Calculated properties

GFN1-xTB (tight binding) predicts that orthorhombic SnSi2 [Imma] (3 GPa) has a volume of 23.8 Å³ per atom.